First-principles data

Q: What does GGA-PBEsol give for SnNi8 [I4/mmm] (+3% biaxial (001) strain at constant perpendicular cell length)?
A: The lowest ω_opt(Γ) (< 0 if imaginary) is 120.6 1/cm.